Calculated properties

According to transition-state theory on RPBE, an isolated Zn adatom at the A-type step (square microfacet) of Ni(111) (remark: the same calculation in r2SCAN+rVV10 missed its lab check on barriers) has a Γ_edge per path for hops along the step foot at 25 °C of 1.8e+08 s⁻¹, a Γ_edge per path for hops along the step foot at 100 °C of 1.3e+09 s⁻¹, a Γ_edge per path for hops along the step foot at 250 °C of 1.2e+10 s⁻¹ and a Γ_edge per path for hops along the step foot at 400 °C of 4.2e+10 s⁻¹.